DFT results

HfO₂/SiO₂/strained-Si₀.₇₅Ge₀.₂₅(001) stack (Si in-plane lattice parameter), O atom (bonded to 1 Si at 1.63 Å and 1 Hf at 1.96 Å with an angle of 128°; 4.2 Å from the defect's centre; 2.0 Å into the amorphous SiO2 from the SiO2/HfO2 interface nearest the channel's upper face) at a Si dangling bond (backed by two Si and one Ge) with added Cl (charge 0; 0.5 Å into the amorphous SiO2 from the Si0.75Ge0.25/SiO2 interface at the channel's upper face) in a stack
functional: HSE06 ΔSCF
remark: atoms' shifts narrowly missed their lab check; one small model of the interface; the alloy is an ordered stand-in
core-level O 1s binding-energy shift (relative to the mean line inside the amorphous SiO2 on the channel's upper face without the defect): -0.75 eV